compound; space group; theory; result
In2Al3N5; P63mc; r2SCAN meta-GGA; volume 12.4 Å³/atom
Bi3TaO8; P-1; r2SCAN meta-GGA; magnetic moment 0.00 μB/atom